{"compound": "Sn24O47", "space_group": "Amm2, #38", "system": "nonmagnetic calculation", "method": "r²SCAN", "formation energy [eV per atom]": -1.83}
{"compound": "InSbO2", "space_group": "P63/mmc, #194", "method": "r²SCAN", "formation energy [eV per atom]": -1.32}